crystal, system, functional, remark, "E_slab+ads − E_slab − E_ads,free [eV]"
"(3-aminopropyl)triethoxysilane adsorbed on dried amorphous SiO2, with strained, exposed Si and 1.4 free OH per nm²", "intact molecule, surface coverage 0.69 nm^-2", r2SCAN+rVV10, "this method missed its lab check; one small patch, and a learned potential made the glass; the surface is metastable, as it has a lower form", -2.66